First-principles data

HSE06-D3(BJ)//r2SCAN+rVV10 predicts that the etch step (*NH)SiF3 + HF(g) + H2O(g) → *NH2 + H2O(g) + SiF4(g) (HF breaking the last Si-N back bond, with H2O as the proton's relay) on α-cristobalite SiO<sub>2</sub>(101) slab terminated by 4.9 single Si–OH groups per nm² of surface (computational cell spanning 1.63 nm² in the surface plane) (remark: not checked against measurements) has a co-adsorption energy of both molecules before reaction (negative if bound) of -1.28 eV, a reaction energy (from the separated reactants to the separated products) of -0.54 eV, a reaction energy (from the separated reactants to the adsorbed products, before desorption) of -1.27 eV and a desorption energy of both gaseous products of 0.73 eV.